| Crystal | Space group | Case | Functional | Remark | Result |
|---|---|---|---|---|---|
| antiperovskite Sr3SnO | Pm-3m | +1.2% biaxial strain in the (001) plane | HSE06 | doubtful: the result may have an error that comes from the set-up or the analysis | mean in-plane stress (negative in compression) 1.321 GPa |
| HgCdSn2Se4 | No. 12 | - | HSE06 | doubtful: the result may owe much to the strain of another method's geometry | calculated band gap 0.4 eV |
| Sr2CdAsSb | Cmc21 | - | HSE06 | - | calculated direct band gap 0.958 eV |
| gallium orthoniobate (GaNbO4) | No. 216 | +1.5% axial strain along [110] at fixed cross-section | PBEsol | without LO-TO splitting | top zone-centre optical mode 991 1/cm |